Computed values

* originally adsorbate-free Ge(100) with buckled dimer rows in p(2×2) order, with 6.3 O nm⁻² added by adsorption, 1.28 nm² surface cell: r2SCAN+rVV10 (remark: a rebuilt layer, which a real surface needn't reach; from a provisional projection) O-Ge ICOHP (avg.), added O attached to 2 Ge -7.33 eV, ⟨ICOBI⟩(O–Ge), added O, CN_Ge = 2 0.80
* polar orthorhombic (Pca21) Hf0.5Zr0.5O2 with In on 3.12% of the cation sites and Ta on 3.12% of the cation sites, stress-free, one quasi-random Hf15Zr15InTaO64 cell, uniform polarization reversal with oxygen crossing the cation planes, through Pbcm: DFT-PBEsol (remark: the same calculation in r2SCAN+rVV10 missed its lab check; real films switch at far lower fields) intrinsic coercive field for forward switching, from the steepest slope of the energy path 16.3 MV/cm, intrinsic coercive field for backward switching, from the steepest slope of the energy path 16.4 MV/cm
* clean (001)-oriented monoclinic ZrO2 surface: r2SCAN ΔSCF on r2SCAN+rVV10 geometries (remark: its lab check passed, but had no case like this; the surface is metastable, as it has a lower form; its calibration, in a metal, may not carry over) Zr 3d5/2 binding energy (interior line, about 5 Å deep, referenced to the vacuum level, calibrated to one measured line) 187.24 eV
* lithium- and tantalum-codoped wurtzite GaN, with 8.33% and 8.33% of cation sites occupied, respectively, σ = 0, single SQS configuration, Ga40Li4Ta4N48: DFT-PBEsol (remark: not checked against measurements) stiffened longitudinal acoustic velocity along c 6.65 km/s
* ZrTi2O (zirconium titanium oxide) (space group Cmmm), r2SCAN-relaxed structure, c < a < b: HSE06 + Boltzmann transport with a constant mean free path (remark: not checked against measurements) Δρ⊥/ρ0 (orbital, averaged over three axes, Bλ = 100 T·nm) 1.2 %, Δρ⊥/ρ0 (orbital, averaged over three axes, Bλ = 1000 T·nm) 32 %, longitudinal orbital magnetoresistance Δρ/ρ at Bℓ = 100 T nm, averaged over three axes 0.49 %, longitudinal orbital magnetoresistance Δρ/ρ at Bℓ = 1000 T nm, averaged over three axes 15 %
* amorphous indium-gallium oxide (1:5 In:Ga), Ga atom (neighbours O at 1.84, 1.86, 1.87 and 1.89 Å; nearest metal Ga at 3.08 Å; 4.4 Å from the defect) at an O vacancy (charge +1; the missing O was bonded to 1 In and 2 Ga; nearest metals Ga at 1.6 Å, Ga at 1.7 Å, In at 2.6 Å, Ga at 3.3 Å and In at 3.7 Å): LAK on r2SCAN geometries (remark: not checked against measurements; a learned potential made the glass; the isotropic part lacks core polarization; this form is never the stable one in HSE06) isotropic average Tr(A)/3 of the ⁶⁹Ga hyperfine tensor 82.5 MHz, gallium-69 principal hyperfine value of least magnitude 78.6 MHz, ⁶⁹Ga hyperfine principal value (intermediate in magnitude) 79.2 MHz, ⁶⁹Ga hyperfine principal value (largest in magnitude) 89.7 MHz
* amorphous Si3N4 with 4.3 NH2 and 4.3 NH per nm², reaction [C7H5O2]* + HfCl4 → Cl* + [C7H5O2]HfCl3 at a full inhibitor layer of benzoic acid (bound by PhCOOH + NH2* → C7H5O2* + NH3; 4.3 per nm²), less one molecule per cell,, 1.16 nm² cell, gas at 10 Pa: transition-state theory on optB88-vdW//r2SCAN+rVV10 (remark: not checked against measurements; its edge-sharing tetrahedra may be unusually reactive; one patch of a glass that a learned potential made; the slab has a lower form; with estimated vibrations) base-10 logarithm of the unimolecular rate constant from the adsorbed state in s⁻¹ at 250 °C -7.5
* amorphous WO3 with 4.1 OH per nm² (a model of tungsten's native oxide), tetrakis(dimethylamido)hafnium adsorbed on a full inhibitor layer of (dimethylamino)trimethylsilane (bound by SiMe3(NMe2) + H* → SiC3H9* + C2H7N; 2.7 per nm²), 1.46 nm² cell: rev-vdW-DF2//r2SCAN+rVV10 (remark: not checked against measurements; one patch of a glass that a learned potential made) E_ads of the molecule (negative = bound) -0.57 eV
* SiCl3OCH(CH3)2* → CH3CH(CH3)O* + SiCl3* on Si-terminated C54-TiSi2(111): harmonic transition-state theory on RPBE//rev-vdW-DF2 (remark: only an estimate, as no saddle converged; the reactant is unbound in this method, so this means little) log10 k_fwd (s⁻¹) at 200 °C -9.2, log10 k_fwd (s⁻¹) at 300 °C -5.6, log10 k_fwd (s⁻¹) at 400 °C -3.1
* Ir(111), with a quarter layer of O in fcc hollows (2×2), C atom (bonded to 3 H and S) of intact adsorbed MeSH, coverage 0.98 per nm²: r2SCAN+rVV10 interatomic distance between bonded C and H atoms 1.09 angstrom, interatomic distance between bonded C and S atoms 1.81 angstrom, z − z(top heavy atom of the adsorbate-free surface) 2.0 angstrom
* vapor-phase ligand metathesis of MoO2F2 with Zn(C2H5)2 giving MoO2(C2H5)F and Zn(C2H5)F: ωB97M-V//ωB97X-D3(BJ) (remark: not checked against measurements; the saddle lies below the separated products; a lower saddle may exist) ΔH‡(298 K) relative to separated reactants on the singlet surface -7.8 kJ/mol
* bare Ru(0001), reaction aniline → C6H6N* + H* (by C-H scission), 1.01 nm² cell, gas at 10 Pa: transition-state theory on r2SCAN+rVV10 (remark: this method missed its lab check on sticking probabilities; assumes that the H is carried off) common logarithm of the net per-site reaction rate in s⁻¹ at 150 °C, competition from other reactions ignored 3.5, common logarithm of the net per-site reaction rate in s⁻¹ at 250 °C, competition from other reactions ignored 4.3, common logarithm of the net per-site reaction rate in s⁻¹ at 350 °C, competition from other reactions ignored 4.3, common logarithm of the net per-site reaction rate in s⁻¹ at 450 °C, competition from other reactions ignored 4.3
* amorphous indium-zinc oxide (1:2 In:Zn), O atom (neighbours Zn at 2.03 Å (which has 5 O), In at 2.15 Å (6 O), Zn at 2.17 Å (5 O), In at 2.20 Å (5 O); 2.46 Å from the defect) at interstitial H (charge 0; as H on metal; nearest metals Zn at 2.2 Å, In at 2.5 Å, In at 2.6 Å, In at 2.9 Å and Zn at 3.0 Å): DFT (r2SCAN) (remark: a learned potential made the glass; the structure isn't a minimum in HSE06; this form is never the stable one in HSE06) contact hyperfine parameter for O-17 -14.3 MHz, ¹⁷O hyperfine coupling Axx (smallest-magnitude principal value) -0.3 MHz, ¹⁷O hyperfine principal value (intermediate in magnitude) -0.5 MHz, principal value of A(¹⁷O) with the largest magnitude -42.1 MHz
* Ga-doped monoclinic ZrO2 (P21/c) with Ga on 6.25% of cation sites and charge-compensating vacancies on 1.56% of O sites, on a (111) polar-phase template at +1% epitaxial strain, in its own energetically favored orientation, one Zr30Ga2O63 quasirandom configuration: r2SCAN+rVV10 density (ρ) 6.051 g/cm^3, effective polar-mode frequency 328 cm-1
* zircon-type ZrSiO4, substitutional La on the Si site: DD-RSH-CAM nearest-neighbour La–O distance, charge state 0 2.12 angstrom, La dopant offset from the lattice site at q = 0 0.65 angstrom, nearest-neighbour La–O distance, charge state -1 2.13 angstrom, La dopant offset from the lattice site at q = -1 0.73 angstrom
* gas-phase ligand exchange Ru(C2H5)Cp(CO)2 + AlH3 → RuHCp(CO)2 + AlH2(C2H5): PW6B95-D3(BJ)//ωB97X-D3(BJ) (remark: not checked against measurements) H(products) − H(reactants) at 298 K -57.8 kJ/mol
* three-layer WS2/MoS2/WS2 van der Waals heterostructure with the bottom-to-top stacking sequence AbA BaB AbA, site letters run upward, cations lowercase and anions uppercase, layers constrained to equal in-plane lattice constants: r2SCAN+rVV10 (remark: not checked against measurements) contribution of layer 2 from the bottom to the conduction band minimum 100 %, contribution of layer 3 from the bottom to the conduction band minimum 0.00 %
* C2H2* → CHC* + H* on the Mo/N-terminated β-Mo2N(001) surface: harmonic transition-state theory on r2SCAN+rVV10//rev-vdW-DF2 (remark: the same calculation in rev-vdW-DF2 missed its lab check on barriers) log10 k_fwd (s⁻¹) at 200 °C 10.4, log10 k_fwd (s⁻¹) at 300 °C 10.8, log10 k_fwd (s⁻¹) at 400 °C 11.2, base-10 logarithm of the per-site reverse rate constant in s⁻¹ at 300 °C and unit coverages 8.5, log10 of the reactive sticking coefficient at 300 °C 0.0
* 4H-SiC, substitutional W on the Si site, 4H, k site of the Si sublattice, charge state +1 with S = 1/2, near-Cs symmetry: PBEsol on HSE06 geometries total net spin on carbon atoms 0.19 electrons, total net spin on silicon atoms 0.20 electrons, total net spin on tungsten atoms 0.61 electrons
* In-Ga-Zn oxide (amorphous, 4:2:3 metal atomic ratio), O atom (bonded to 3 In and 1 Ga; 2.91 Å from the defect) at an O vacancy (charge +2; the missing O was bonded to 2 In, 1 Ga and 1 Zn; nearest metals Zn at 1.8 Å, Ga at 2.5 Å, In at 2.6 Å, In at 2.7 Å and Zn at 3.5 Å): HSE06 on r2SCAN geometries (remark: such values missed their lab check; a learned potential made the glass; the structure isn't a minimum in HSE06) NQCC C_Q for ¹⁷O 2.58 MHz
* phosphosilicate glass with one P to eight Si (modelled as Si32P4O74), reaction Si-O + NH3 → Si-NH2 + H-O of one molecule with one Si-O bond, at one 1.65 Å bond picked for a low transition state, with the attacked Si bonded to 4 O, and the leaving O to 1 P and 1 Si at an angle of 153° to the bond: PBE0-D3(BJ) on r2SCAN+rVV10 geometries (remark: not checked against measurements; the glass is a bond-switching model) reactant complex energy with respect to the isolated molecule and the empty glass -0.59 eV
* intermediate species in the vapor-phase ligand exchange of TiF4 with Al(CH3)3 producing Ti(CH3)F3 and Al(CH3)2F, total spin 0, having both the existing and the new bonds: PW6B95-D3(BJ)//ωB97X-D3(BJ) (remark: not checked against measurements) H − H(separated reactants) at 298 K -64.2 kJ/mol
* zincblende Al0.67Sc0.33N with 8.33% of the cations replaced by Ca and 8.33% of the anions by O, σ = 0, single SQS configuration, Al28Sc16Ca4N44O4: HSE06 on r2SCAN+rVV10 geometries (remark: not checked against measurements) relative energy (wurtzite phase = 0) 142.8 meV per formula unit
* the gas-phase ion-pair formation e⁻ + GeF4(thf) → GeF3(thf)⁺ + F⁻ + e⁻, thf: tetrahydrofuran: B2GP-PLYP-D3(BJ)//ωB97X-D3(BJ) (remark: not checked against measurements) Eth (thermochemical, 0 K) 8.47 eV
* gas-phase dissociative electron attachment e⁻ + Si(O)HMe → Si(O)Me + H⁻: PBE0-D3(BJ)//ωB97X-D3(BJ) (remark: not checked against measurements) Eth (thermochemical, 0 K) 2.82 eV
* bixbyite In2O3 (space group Ia-3), defect pair of substitutional Zn on the In site and an O vacancy, charge +1, on the In site with 6 O at 2.13 to 2.23 Å, atom: Zn with 5 O at 2.01 to 2.17 Å, part of the defect: PBEsol ΔSCF on r2SCAN geometries (remark: such values missed their lab check, which had only other elements) Zn 2p XPS chemical shift vs. Zn on the In site (q = -1) 0.96 eV
* Si2H6 adsorbed on Mo(110), with half a layer of O in threefold hollows (2×1), coverage 0.89 per nm², intact: r2SCAN+rVV10 (remark: not checked against measurements; partly dissociated, with a bond stretched by over 18%) adsorption energy, defined as E(adsorbate/surface) − E(surface) − E(free adsorbate) -1.86 eV
* S + Zn system (two neutral atoms in free space), lowest electronic state located, positive if the negative end points away from Zn: scalar-relativistic r2SCAN electric dipole moment at an internuclear distance of 1.1 Å 1.59 D, electric dipole moment at an internuclear distance of 1.2 Å 2.07 D, electric dipole moment at an internuclear distance of 1.3 Å 2.55 D, electric dipole moment at an internuclear distance of 1.4 Å 3.01 D, electric dipole moment at an internuclear distance of 1.5 Å 3.45 D, electric dipole moment at an internuclear distance of 1.6 Å 3.84 D
* Si2H6(ads) → 2 SiH3(ads) on W(110): RPBE//rev-vdW-DF2 (remark: an adsorbate has partly split; it probably has a faster way to split) forward activation barrier from the adsorbed reactant 0.62 eV
* vapor-phase ligand metathesis of GeCl4 with AlH3 giving GeHCl3 and AlH2Cl: ωB97X-D3(BJ) d(Ge-Cl) for the reacting bond of reactant 1 2.11 angstrom, Mayer bond order of the reacting Ge-Cl bond in the first reactant 1.12, Hirshfeld charge q_Ge in reactant 1 0.42 e, internuclear distance of the reacting Al–H bond in the second reactant 1.59 angstrom, Mayer bond order of the reacting Al-H bond in the second reactant 0.95, Hirshfeld charge on Al in the second reactant 0.49 e
* In-Ga-Zn oxide (amorphous, 1:1:2 metal atomic ratio), O atom (bonded to 1 Ga and 2 Zn; 3.21 Å from the defect) at an O vacancy (charge 0; the missing O was bonded to 2 In and 2 Zn; nearest metals Zn at 1.7 Å, In at 1.7 Å, In at 2.3 Å, Zn at 3.0 Å and Ga at 3.5 Å): DFT (r2SCAN) (remark: such values missed their lab check; a learned potential made the glass; the structure isn't a minimum in HSE06) NQCC C_Q for ¹⁷O 4.89 MHz, ηQ 0.45
* gamma-MoC (space group P-6m2), r2SCAN structure: LAK + Boltzmann transport with a constant relaxation time (remark: the same calculation in r2SCAN missed its lab check on Hall coefficients for a constant mean free path) ordinary Hall coefficient for B ∥ a and ωcτ ≪ 1 at 295 K (RH < 0 for electrons) 6.26 ×10⁻¹⁰ m³/C, RH (ordinary, B → 0, B ∥ c, T = 295 K, negative if electron-like) 8.92 ×10⁻¹⁰ m³/C, 295 K ordinary Hall coeff. (low field, avg. over directions, − for electrons, + for holes) 7.15 ×10⁻¹⁰ m³/C